{"compound": "NaNdTe2", "space_group": "R-3m", "system": "temperature: 300", "method": "Boltzmann equation in PET-OMat, on a structure that the potential relaxed and DFT didn't", "isotropic average of the lattice thermal conductivity κ_l at 300 K from MLP-based BTE calculations [W/m·K]": 1.36, "lattice thermal conductivity (LTC) along the highest-LTC direction, MLFF-based BTE, 300 K [W/m·K]": 1.66, "lattice thermal conductivity along the least conductive direction at 300 K (BTE, machine-learned potential) [W/m·K]": 0.76, "ratio of maximum to minimum directional lattice thermal conductivity at 300 K from the Boltzmann transport equation with a machine learning interatomic potential": 2.19, "average isotopically pure lattice thermal conductivity at 300 K (BTE, machine-learning potential) [W/m·K]": 1.37, "average phonon linewidth-to-frequency ratio at 300 K from the Boltzmann transport equation with a machine-learned interatomic potential [%]": 4.37}
{"compound": "BaVB2O6", "space_group": "R-3, no. 148", "system": "temperature: 300", "method": "Boltzmann equation in PET-OMat, on a structure that the potential relaxed and DFT didn't", "isotropic average of the lattice thermal conductivity κ_l at 300 K from MLP-based BTE calculations [W/m·K]": 2.36, "lattice thermal conductivity (LTC) along the highest-LTC direction, MLFF-based BTE, 300 K [W/m·K]": 2.81, "lattice thermal conductivity along the least conductive direction at 300 K (BTE, machine-learned potential) [W/m·K]": 1.45, "ratio of maximum to minimum directional lattice thermal conductivity at 300 K from the Boltzmann transport equation with a machine learning interatomic potential": 1.93, "average isotopically pure lattice thermal conductivity at 300 K (BTE, machine-learning potential) [W/m·K]": 2.38, "average phonon linewidth-to-frequency ratio at 300 K from the Boltzmann transport equation with a machine-learned interatomic potential [%]": 4.64}
{"compound": "CuPtO2", "space_group": "Pmna", "system": "temperature: 300, grain: 50", "method": "Boltzmann equation in PET-OMat, on a structure that the potential relaxed and DFT didn't", "isotropic average of the lattice thermal conductivity κ_l at 300 K from MLP-based BTE calculations [W/m·K]": 26.94, "lattice thermal conductivity (LTC) along the highest-LTC direction, MLFF-based BTE, 300 K [W/m·K]": 34.37, "lattice thermal conductivity along the least conductive direction at 300 K (BTE, machine-learned potential) [W/m·K]": 18.68, "ratio of maximum to minimum directional lattice thermal conductivity at 300 K from the Boltzmann transport equation with a machine learning interatomic potential": 1.84, "average isotopically pure lattice thermal conductivity at 300 K (BTE, machine-learning potential) [W/m·K]": 27.34, "average phonon linewidth-to-frequency ratio at 300 K from the Boltzmann transport equation with a machine-learned interatomic potential [%]": 1.17}
{"compound": "CuAlO2", "space_group": "R-3m, no. 166", "system": "temperature: 300", "method": "Boltzmann equation in PET-MAD, on a structure that the potential relaxed and DFT didn't", "isotropic average of the lattice thermal conductivity κ_l at 300 K from MLP-based BTE calculations [W/m·K]": 61.43, "lattice thermal conductivity (LTC) along the highest-LTC direction, MLFF-based BTE, 300 K [W/m·K]": 81.02, "lattice thermal conductivity along the least conductive direction at 300 K (BTE, machine-learned potential) [W/m·K]": 51.64, "ratio of maximum to minimum directional lattice thermal conductivity at 300 K from the Boltzmann transport equation with a machine learning interatomic potential": 1.57, "average isotopically pure lattice thermal conductivity at 300 K (BTE, machine-learning potential) [W/m·K]": 62.72, "average phonon linewidth-to-frequency ratio at 300 K from the Boltzmann transport equation with a machine-learned interatomic potential [%]": 1.02, "lab value": "thermal conductivity 3.5 W/(m K) (delafossite, 298 K)"}
{"compound": "Cs2CdTe2", "space_group": "Ibam, no. 72", "system": "temperature: 300", "method": "Boltzmann equation in PET-MAD, on a structure that the potential relaxed and DFT didn't", "isotropic average of the lattice thermal conductivity κ_l at 300 K from MLP-based BTE calculations [W/m·K]": 0.51, "lattice thermal conductivity (LTC) along the highest-LTC direction, MLFF-based BTE, 300 K [W/m·K]": 0.72, "lattice thermal conductivity along the least conductive direction at 300 K (BTE, machine-learned potential) [W/m·K]": 0.34, "ratio of maximum to minimum directional lattice thermal conductivity at 300 K from the Boltzmann transport equation with a machine learning interatomic potential": 2.08, "average isotopically pure lattice thermal conductivity at 300 K (BTE, machine-learning potential) [W/m·K]": 0.51, "average phonon linewidth-to-frequency ratio at 300 K from the Boltzmann transport equation with a machine-learned interatomic potential [%]": 4.14}
{"compound": "KZnGaAl2P4", "space_group": "R3m, no. 160", "system": "temperature: 300", "method": "Boltzmann equation in PET-MAD, on a structure that the potential relaxed and DFT didn't", "isotropic average of the lattice thermal conductivity κ_l at 300 K from MLP-based BTE calculations [W/m·K]": 9.31, "lattice thermal conductivity (LTC) along the highest-LTC direction, MLFF-based BTE, 300 K [W/m·K]": 13.08, "lattice thermal conductivity along the least conductive direction at 300 K (BTE, machine-learned potential) [W/m·K]": 1.78, "ratio of maximum to minimum directional lattice thermal conductivity at 300 K from the Boltzmann transport equation with a machine learning interatomic potential": 7.35, "average isotopically pure lattice thermal conductivity at 300 K (BTE, machine-learning potential) [W/m·K]": 9.56, "average phonon linewidth-to-frequency ratio at 300 K from the Boltzmann transport equation with a machine-learned interatomic potential [%]": 0.87}
{"compound": "Na6ZnO4", "space_group": "P63mc, no. 186", "system": "temperature: 300", "method": "Boltzmann equation in PET-MAD, on a structure that the potential relaxed and DFT didn't", "isotropic average of the lattice thermal conductivity κ_l at 300 K from MLP-based BTE calculations [W/m·K]": 2.57, "lattice thermal conductivity (LTC) along the highest-LTC direction, MLFF-based BTE, 300 K [W/m·K]": 2.82, "lattice thermal conductivity along the least conductive direction at 300 K (BTE, machine-learned potential) [W/m·K]": 2.44, "ratio of maximum to minimum directional lattice thermal conductivity at 300 K from the Boltzmann transport equation with a machine learning interatomic potential": 1.15, "average isotopically pure lattice thermal conductivity at 300 K (BTE, machine-learning potential) [W/m·K]": 2.58, "average phonon linewidth-to-frequency ratio at 300 K from the Boltzmann transport equation with a machine-learned interatomic potential [%]": 4.90}
{"compound": "Ni2GeO4", "space_group": "Pnma, no. 62", "system": "temperature: 300", "method": "Boltzmann equation in PET-OMat, on a structure that the potential relaxed and DFT didn't", "remark": "without scattering by spins", "isotropic average of the lattice thermal conductivity κ_l at 300 K from MLP-based BTE calculations [W/m·K]": 9.32, "lattice thermal conductivity (LTC) along the highest-LTC direction, MLFF-based BTE, 300 K [W/m·K]": 11.92, "lattice thermal conductivity along the least conductive direction at 300 K (BTE, machine-learned potential) [W/m·K]": 6.96, "ratio of maximum to minimum directional lattice thermal conductivity at 300 K from the Boltzmann transport equation with a machine learning interatomic potential": 1.71, "average isotopically pure lattice thermal conductivity at 300 K (BTE, machine-learning potential) [W/m·K]": 9.46, "lattice thermal conductivity along the a axis at 300 K from the Boltzmann transport equation with a machine learning interatomic potential [W/m·K]": 11.92}
{"compound": "TlMgBO3", "space_group": "P213, no. 198", "system": "temperature: 300", "method": "Boltzmann equation in PET-MAD, on a structure that the potential relaxed and DFT didn't", "isotropic average of the lattice thermal conductivity κ_l at 300 K from MLP-based BTE calculations [W/m·K]": 1.24, "lattice thermal conductivity (LTC) along the highest-LTC direction, MLFF-based BTE, 300 K [W/m·K]": 1.24, "lattice thermal conductivity along the least conductive direction at 300 K (BTE, machine-learned potential) [W/m·K]": 1.24, "ratio of maximum to minimum directional lattice thermal conductivity at 300 K from the Boltzmann transport equation with a machine learning interatomic potential": 1.00, "average isotopically pure lattice thermal conductivity at 300 K (BTE, machine-learning potential) [W/m·K]": 1.24, "average phonon linewidth-to-frequency ratio at 300 K from the Boltzmann transport equation with a machine-learned interatomic potential [%]": 4.62}
{"compound": "CaCuVO4(OH)", "space_group": "P212121", "system": "temperature: 300", "method": "Boltzmann equation in PET-OMat, on a structure that the potential relaxed and DFT didn't", "remark": "without scattering by spins", "isotropic average of the lattice thermal conductivity κ_l at 300 K from MLP-based BTE calculations [W/m·K]": 1.04, "lattice thermal conductivity (LTC) along the highest-LTC direction, MLFF-based BTE, 300 K [W/m·K]": 1.24, "lattice thermal conductivity along the least conductive direction at 300 K (BTE, machine-learned potential) [W/m·K]": 0.75, "ratio of maximum to minimum directional lattice thermal conductivity at 300 K from the Boltzmann transport equation with a machine learning interatomic potential": 1.65, "average isotopically pure lattice thermal conductivity at 300 K (BTE, machine-learning potential) [W/m·K]": 1.05, "lattice thermal conductivity along the a axis at 300 K from the Boltzmann transport equation with a machine learning interatomic potential [W/m·K]": 1.13}
{"compound": "K4PbGe3", "space_group": "P-43n, no. 218", "system": "temperature: 300", "method": "Boltzmann equation in PET-MAD, on a structure that the potential relaxed and DFT didn't", "isotropic average of the lattice thermal conductivity κ_l at 300 K from MLP-based BTE calculations [W/m·K]": 0.25, "lattice thermal conductivity (LTC) along the highest-LTC direction, MLFF-based BTE, 300 K [W/m·K]": 0.25, "lattice thermal conductivity along the least conductive direction at 300 K (BTE, machine-learned potential) [W/m·K]": 0.25, "ratio of maximum to minimum directional lattice thermal conductivity at 300 K from the Boltzmann transport equation with a machine learning interatomic potential": 1.00, "average isotopically pure lattice thermal conductivity at 300 K (BTE, machine-learning potential) [W/m·K]": 0.25, "average phonon linewidth-to-frequency ratio at 300 K from the Boltzmann transport equation with a machine-learned interatomic potential [%]": 5.91}
{"compound": "Ca2Pt3O8", "space_group": "C2/m, no. 12", "system": "temperature: 300", "method": "Boltzmann equation in PET-MAD, on a structure that the potential relaxed and DFT didn't", "isotropic average of the lattice thermal conductivity κ_l at 300 K from MLP-based BTE calculations [W/m·K]": 14.35, "lattice thermal conductivity (LTC) along the highest-LTC direction, MLFF-based BTE, 300 K [W/m·K]": 18.37, "lattice thermal conductivity along the least conductive direction at 300 K (BTE, machine-learned potential) [W/m·K]": 7.34, "ratio of maximum to minimum directional lattice thermal conductivity at 300 K from the Boltzmann transport equation with a machine learning interatomic potential": 2.50, "average isotopically pure lattice thermal conductivity at 300 K (BTE, machine-learning potential) [W/m·K]": 14.47, "average phonon linewidth-to-frequency ratio at 300 K from the Boltzmann transport equation with a machine-learned interatomic potential [%]": 0.81}
{"compound": "Ba2CuWO6", "space_group": "I4/m, no. 87", "system": "temperature: 300", "method": "Boltzmann equation in PET-OMat, on a structure that the potential relaxed and DFT didn't", "isotropic average of the lattice thermal conductivity κ_l at 300 K from MLP-based BTE calculations [W/m·K]": 3.31, "lattice thermal conductivity (LTC) along the highest-LTC direction, MLFF-based BTE, 300 K [W/m·K]": 3.78, "lattice thermal conductivity along the least conductive direction at 300 K (BTE, machine-learned potential) [W/m·K]": 2.36, "ratio of maximum to minimum directional lattice thermal conductivity at 300 K from the Boltzmann transport equation with a machine learning interatomic potential": 1.60, "average isotopically pure lattice thermal conductivity at 300 K (BTE, machine-learning potential) [W/m·K]": 3.32, "average phonon linewidth-to-frequency ratio at 300 K from the Boltzmann transport equation with a machine-learned interatomic potential [%]": 2.90}
{"compound": "pyrite-type CdS2", "system": "temperature: 300", "method": "Boltzmann equation in PET-MAD, on a structure that the potential relaxed and DFT didn't", "isotropic average of the lattice thermal conductivity κ_l at 300 K from MLP-based BTE calculations [W/m·K]": 2.97, "lattice thermal conductivity (LTC) along the highest-LTC direction, MLFF-based BTE, 300 K [W/m·K]": 2.97, "lattice thermal conductivity along the least conductive direction at 300 K (BTE, machine-learned potential) [W/m·K]": 2.97, "ratio of maximum to minimum directional lattice thermal conductivity at 300 K from the Boltzmann transport equation with a machine learning interatomic potential": 1.00, "average isotopically pure lattice thermal conductivity at 300 K (BTE, machine-learning potential) [W/m·K]": 3.00, "average phonon linewidth-to-frequency ratio at 300 K from the Boltzmann transport equation with a machine-learned interatomic potential [%]": 3.74}
{"compound": "rutile ZnF2", "space_group": "P42/mnm", "system": "temperature: 300", "method": "Boltzmann equation in PET-MAD, on a structure that the potential relaxed and DFT didn't", "isotropic average of the lattice thermal conductivity κ_l at 300 K from MLP-based BTE calculations [W/m·K]": 7.29, "lattice thermal conductivity (LTC) along the highest-LTC direction, MLFF-based BTE, 300 K [W/m·K]": 8.77, "lattice thermal conductivity along the least conductive direction at 300 K (BTE, machine-learned potential) [W/m·K]": 6.54, "ratio of maximum to minimum directional lattice thermal conductivity at 300 K from the Boltzmann transport equation with a machine learning interatomic potential": 1.34, "average isotopically pure lattice thermal conductivity at 300 K (BTE, machine-learning potential) [W/m·K]": 7.36, "average phonon linewidth-to-frequency ratio at 300 K from the Boltzmann transport equation with a machine-learned interatomic potential [%]": 3.50}
{"compound": "Ba6Ni5O15", "space_group": "R32, no. 155", "system": "temperature: 300", "method": "Boltzmann equation in PET-OMat, on a structure that the potential relaxed and DFT didn't", "isotropic average of the lattice thermal conductivity κ_l at 300 K from MLP-based BTE calculations [W/m·K]": 1.45, "lattice thermal conductivity (LTC) along the highest-LTC direction, MLFF-based BTE, 300 K [W/m·K]": 1.82, "lattice thermal conductivity along the least conductive direction at 300 K (BTE, machine-learned potential) [W/m·K]": 1.26, "ratio of maximum to minimum directional lattice thermal conductivity at 300 K from the Boltzmann transport equation with a machine learning interatomic potential": 1.45, "average isotopically pure lattice thermal conductivity at 300 K (BTE, machine-learning potential) [W/m·K]": 1.45, "average phonon linewidth-to-frequency ratio at 300 K from the Boltzmann transport equation with a machine-learned interatomic potential [%]": 6.76}
{"compound": "BaCu6O4", "space_group": "Pnc2", "system": "temperature: 300", "method": "Boltzmann equation in PET-MAD, on a structure that the potential relaxed and DFT didn't", "isotropic average of the lattice thermal conductivity κ_l at 300 K from MLP-based BTE calculations [W/m·K]": 0.68, "lattice thermal conductivity (LTC) along the highest-LTC direction, MLFF-based BTE, 300 K [W/m·K]": 0.70, "lattice thermal conductivity along the least conductive direction at 300 K (BTE, machine-learned potential) [W/m·K]": 0.66, "ratio of maximum to minimum directional lattice thermal conductivity at 300 K from the Boltzmann transport equation with a machine learning interatomic potential": 1.06, "average isotopically pure lattice thermal conductivity at 300 K (BTE, machine-learning potential) [W/m·K]": 0.68, "average phonon linewidth-to-frequency ratio at 300 K from the Boltzmann transport equation with a machine-learned interatomic potential [%]": 3.98}
{"compound": "Ag2CdGeS4", "space_group": "I-42m", "system": "temperature: 300", "method": "Boltzmann equation in PET-MAD, on a structure that the potential relaxed and DFT didn't", "isotropic average of the lattice thermal conductivity κ_l at 300 K from MLP-based BTE calculations [W/m·K]": 0.58, "lattice thermal conductivity (LTC) along the highest-LTC direction, MLFF-based BTE, 300 K [W/m·K]": 0.64, "lattice thermal conductivity along the least conductive direction at 300 K (BTE, machine-learned potential) [W/m·K]": 0.47, "ratio of maximum to minimum directional lattice thermal conductivity at 300 K from the Boltzmann transport equation with a machine learning interatomic potential": 1.36, "average isotopically pure lattice thermal conductivity at 300 K (BTE, machine-learning potential) [W/m·K]": 0.59, "average phonon linewidth-to-frequency ratio at 300 K from the Boltzmann transport equation with a machine-learned interatomic potential [%]": 6.08}
{"compound": "Ca5Si2N6", "space_group": "C2/m, no. 12", "system": "temperature: 300", "method": "Boltzmann equation in PET-MAD, on a structure that the potential relaxed and DFT didn't", "isotropic average of the lattice thermal conductivity κ_l at 300 K from MLP-based BTE calculations [W/m·K]": 1.99, "lattice thermal conductivity (LTC) along the highest-LTC direction, MLFF-based BTE, 300 K [W/m·K]": 2.55, "lattice thermal conductivity along the least conductive direction at 300 K (BTE, machine-learned potential) [W/m·K]": 1.48, "ratio of maximum to minimum directional lattice thermal conductivity at 300 K from the Boltzmann transport equation with a machine learning interatomic potential": 1.72, "average isotopically pure lattice thermal conductivity at 300 K (BTE, machine-learning potential) [W/m·K]": 2.00, "average phonon linewidth-to-frequency ratio at 300 K from the Boltzmann transport equation with a machine-learned interatomic potential [%]": 3.65}
{"compound": "LiGa3N3H", "space_group": "P3m1, no. 156", "system": "temperature: 300", "method": "Boltzmann equation in PET-MAD, on a structure that the potential relaxed and DFT didn't", "isotropic average of the lattice thermal conductivity κ_l at 300 K from MLP-based BTE calculations [W/m·K]": 43.94, "lattice thermal conductivity (LTC) along the highest-LTC direction, MLFF-based BTE, 300 K [W/m·K]": 62.82, "lattice thermal conductivity along the least conductive direction at 300 K (BTE, machine-learned potential) [W/m·K]": 6.17, "ratio of maximum to minimum directional lattice thermal conductivity at 300 K from the Boltzmann transport equation with a machine learning interatomic potential": 10.18, "average isotopically pure lattice thermal conductivity at 300 K (BTE, machine-learning potential) [W/m·K]": 46.02, "average phonon linewidth-to-frequency ratio at 300 K from the Boltzmann transport equation with a machine-learned interatomic potential [%]": 1.08}
{"compound": "CsCu3O2", "space_group": "P-3m1, no. 164", "system": "temperature: 300", "method": "Boltzmann equation in PET-MAD, on a structure that the potential relaxed and DFT didn't", "isotropic average of the lattice thermal conductivity κ_l at 300 K from MLP-based BTE calculations [W/m·K]": 1.18, "lattice thermal conductivity (LTC) along the highest-LTC direction, MLFF-based BTE, 300 K [W/m·K]": 1.48, "lattice thermal conductivity along the least conductive direction at 300 K (BTE, machine-learned potential) [W/m·K]": 0.58, "ratio of maximum to minimum directional lattice thermal conductivity at 300 K from the Boltzmann transport equation with a machine learning interatomic potential": 2.55, "average isotopically pure lattice thermal conductivity at 300 K (BTE, machine-learning potential) [W/m·K]": 1.19, "average phonon linewidth-to-frequency ratio at 300 K from the Boltzmann transport equation with a machine-learned interatomic potential [%]": 4.00}
{"compound": "LiBS2", "space_group": "I-42d, no. 122", "system": "temperature: 300", "method": "Boltzmann equation in PET-MAD, on a structure that the potential relaxed and DFT didn't", "isotropic average of the lattice thermal conductivity κ_l at 300 K from MLP-based BTE calculations [W/m·K]": 13.27, "lattice thermal conductivity (LTC) along the highest-LTC direction, MLFF-based BTE, 300 K [W/m·K]": 13.68, "lattice thermal conductivity along the least conductive direction at 300 K (BTE, machine-learned potential) [W/m·K]": 12.46, "ratio of maximum to minimum directional lattice thermal conductivity at 300 K from the Boltzmann transport equation with a machine learning interatomic potential": 1.10, "average isotopically pure lattice thermal conductivity at 300 K (BTE, machine-learning potential) [W/m·K]": 13.61, "average phonon linewidth-to-frequency ratio at 300 K from the Boltzmann transport equation with a machine-learned interatomic potential [%]": 1.12}
{"compound": "spinel MgCo2O4", "system": "temperature: 300", "method": "Boltzmann equation in PET-MAD, on a structure that the potential relaxed and DFT didn't", "isotropic average of the lattice thermal conductivity κ_l at 300 K from MLP-based BTE calculations [W/m·K]": 73.82, "lattice thermal conductivity (LTC) along the highest-LTC direction, MLFF-based BTE, 300 K [W/m·K]": 73.82, "lattice thermal conductivity along the least conductive direction at 300 K (BTE, machine-learned potential) [W/m·K]": 73.82, "ratio of maximum to minimum directional lattice thermal conductivity at 300 K from the Boltzmann transport equation with a machine learning interatomic potential": 1.00, "average isotopically pure lattice thermal conductivity at 300 K (BTE, machine-learning potential) [W/m·K]": 74.70, "average phonon linewidth-to-frequency ratio at 300 K from the Boltzmann transport equation with a machine-learned interatomic potential [%]": 0.39}
{"compound": "ZnAl2SiAs4", "space_group": "P-42m, no. 111", "system": "temperature: 300", "method": "Boltzmann equation in PET-MAD, on a structure that the potential relaxed and DFT didn't", "isotropic average of the lattice thermal conductivity κ_l at 300 K from MLP-based BTE calculations [W/m·K]": 36.83, "lattice thermal conductivity (LTC) along the highest-LTC direction, MLFF-based BTE, 300 K [W/m·K]": 38.07, "lattice thermal conductivity along the least conductive direction at 300 K (BTE, machine-learned potential) [W/m·K]": 36.21, "ratio of maximum to minimum directional lattice thermal conductivity at 300 K from the Boltzmann transport equation with a machine learning interatomic potential": 1.05, "average isotopically pure lattice thermal conductivity at 300 K (BTE, machine-learning potential) [W/m·K]": 38.42, "average phonon linewidth-to-frequency ratio at 300 K from the Boltzmann transport equation with a machine-learned interatomic potential [%]": 0.40}
{"compound": "CsGaTe2", "space_group": "C2/c, no. 15", "system": "temperature: 300", "method": "Boltzmann equation in PET-MAD, on a structure that the potential relaxed and DFT didn't", "isotropic average of the lattice thermal conductivity κ_l at 300 K from MLP-based BTE calculations [W/m·K]": 0.41, "lattice thermal conductivity (LTC) along the highest-LTC direction, MLFF-based BTE, 300 K [W/m·K]": 0.50, "lattice thermal conductivity along the least conductive direction at 300 K (BTE, machine-learned potential) [W/m·K]": 0.23, "ratio of maximum to minimum directional lattice thermal conductivity at 300 K from the Boltzmann transport equation with a machine learning interatomic potential": 2.16, "average isotopically pure lattice thermal conductivity at 300 K (BTE, machine-learning potential) [W/m·K]": 0.41, "average phonon linewidth-to-frequency ratio at 300 K from the Boltzmann transport equation with a machine-learned interatomic potential [%]": 3.42}
{"compound": "Ag2CdSnS4", "space_group": "I-4, no. 82", "system": "temperature: 300", "method": "Boltzmann equation in PET-MAD, on a structure that the potential relaxed and DFT didn't", "isotropic average of the lattice thermal conductivity κ_l at 300 K from MLP-based BTE calculations [W/m·K]": 0.57, "lattice thermal conductivity (LTC) along the highest-LTC direction, MLFF-based BTE, 300 K [W/m·K]": 0.59, "lattice thermal conductivity along the least conductive direction at 300 K (BTE, machine-learned potential) [W/m·K]": 0.52, "ratio of maximum to minimum directional lattice thermal conductivity at 300 K from the Boltzmann transport equation with a machine learning interatomic potential": 1.12, "average isotopically pure lattice thermal conductivity at 300 K (BTE, machine-learning potential) [W/m·K]": 0.57, "average phonon linewidth-to-frequency ratio at 300 K from the Boltzmann transport equation with a machine-learned interatomic potential [%]": 5.92}
{"compound": "NaLiLu2Fe2H12", "space_group": "P-4m2", "system": "temperature: 300", "method": "Boltzmann equation in PET-MAD, on a structure that the potential relaxed and DFT didn't", "isotropic average of the lattice thermal conductivity κ_l at 300 K from MLP-based BTE calculations [W/m·K]": 5.10, "lattice thermal conductivity (LTC) along the highest-LTC direction, MLFF-based BTE, 300 K [W/m·K]": 5.29, "lattice thermal conductivity along the least conductive direction at 300 K (BTE, machine-learned potential) [W/m·K]": 4.74, "ratio of maximum to minimum directional lattice thermal conductivity at 300 K from the Boltzmann transport equation with a machine learning interatomic potential": 1.12, "average isotopically pure lattice thermal conductivity at 300 K (BTE, machine-learning potential) [W/m·K]": 5.13, "average phonon linewidth-to-frequency ratio at 300 K from the Boltzmann transport equation with a machine-learned interatomic potential [%]": 2.60}
{"compound": "GaAlO3", "space_group": "R-3, no. 148", "system": "temperature: 300", "method": "Boltzmann equation in PET-MAD, on a structure that the potential relaxed and DFT didn't", "isotropic average of the lattice thermal conductivity κ_l at 300 K from MLP-based BTE calculations [W/m·K]": 15.00, "lattice thermal conductivity (LTC) along the highest-LTC direction, MLFF-based BTE, 300 K [W/m·K]": 16.64, "lattice thermal conductivity along the least conductive direction at 300 K (BTE, machine-learned potential) [W/m·K]": 14.18, "ratio of maximum to minimum directional lattice thermal conductivity at 300 K from the Boltzmann transport equation with a machine learning interatomic potential": 1.17, "average isotopically pure lattice thermal conductivity at 300 K (BTE, machine-learning potential) [W/m·K]": 15.11, "average phonon linewidth-to-frequency ratio at 300 K from the Boltzmann transport equation with a machine-learned interatomic potential [%]": 1.34}
{"compound": "KGa2Al3SnP6", "space_group": "P3m1, no. 156", "system": "temperature: 300", "method": "Boltzmann equation in PET-MAD, on a structure that the potential relaxed and DFT didn't", "isotropic average of the lattice thermal conductivity κ_l at 300 K from MLP-based BTE calculations [W/m·K]": 12.83, "lattice thermal conductivity (LTC) along the highest-LTC direction, MLFF-based BTE, 300 K [W/m·K]": 17.77, "lattice thermal conductivity along the least conductive direction at 300 K (BTE, machine-learned potential) [W/m·K]": 2.95, "ratio of maximum to minimum directional lattice thermal conductivity at 300 K from the Boltzmann transport equation with a machine learning interatomic potential": 6.03, "average isotopically pure lattice thermal conductivity at 300 K (BTE, machine-learning potential) [W/m·K]": 13.37, "average phonon linewidth-to-frequency ratio at 300 K from the Boltzmann transport equation with a machine-learned interatomic potential [%]": 0.56}
{"compound": "BeHfMo3O8", "space_group": "P63mc, no. 186", "system": "temperature: 300", "method": "Boltzmann equation in PET-MAD, on a structure that the potential relaxed and DFT didn't", "isotropic average of the lattice thermal conductivity κ_l at 300 K from MLP-based BTE calculations [W/m·K]": 6.96, "lattice thermal conductivity (LTC) along the highest-LTC direction, MLFF-based BTE, 300 K [W/m·K]": 7.53, "lattice thermal conductivity along the least conductive direction at 300 K (BTE, machine-learned potential) [W/m·K]": 5.82, "ratio of maximum to minimum directional lattice thermal conductivity at 300 K from the Boltzmann transport equation with a machine learning interatomic potential": 1.29, "average isotopically pure lattice thermal conductivity at 300 K (BTE, machine-learning potential) [W/m·K]": 7.07, "average phonon linewidth-to-frequency ratio at 300 K from the Boltzmann transport equation with a machine-learned interatomic potential [%]": 1.24}
{"compound": "YScO2S", "space_group": "P3m1, no. 156", "system": "temperature: 300", "method": "Boltzmann equation in PET-MAD, on a structure that the potential relaxed and DFT didn't", "isotropic average of the lattice thermal conductivity κ_l at 300 K from MLP-based BTE calculations [W/m·K]": 8.39, "lattice thermal conductivity (LTC) along the highest-LTC direction, MLFF-based BTE, 300 K [W/m·K]": 9.24, "lattice thermal conductivity along the least conductive direction at 300 K (BTE, machine-learned potential) [W/m·K]": 6.71, "ratio of maximum to minimum directional lattice thermal conductivity at 300 K from the Boltzmann transport equation with a machine learning interatomic potential": 1.38, "average isotopically pure lattice thermal conductivity at 300 K (BTE, machine-learning potential) [W/m·K]": 8.43, "average phonon linewidth-to-frequency ratio at 300 K from the Boltzmann transport equation with a machine-learned interatomic potential [%]": 1.92}
{"compound": "Ba9Pb3Cu6Sn6Sb2S32", "space_group": "R3, no. 146", "system": "temperature: 300", "method": "Boltzmann equation in PET-MAD, on a structure that the potential relaxed and DFT didn't", "isotropic average of the lattice thermal conductivity κ_l at 300 K from MLP-based BTE calculations [W/m·K]": 0.46, "lattice thermal conductivity (LTC) along the highest-LTC direction, MLFF-based BTE, 300 K [W/m·K]": 0.47, "lattice thermal conductivity along the least conductive direction at 300 K (BTE, machine-learned potential) [W/m·K]": 0.45, "ratio of maximum to minimum directional lattice thermal conductivity at 300 K from the Boltzmann transport equation with a machine learning interatomic potential": 1.05, "average isotopically pure lattice thermal conductivity at 300 K (BTE, machine-learning potential) [W/m·K]": 0.46, "average phonon linewidth-to-frequency ratio at 300 K from the Boltzmann transport equation with a machine-learned interatomic potential [%]": 5.16}